Calculated properties

Crystal; Symmetry; Theory; Index of refraction (n); Birefringence
TiPo2O6; Aea2; HSE06, of the electrons alone, at long wavelengths; 2.384; 0.196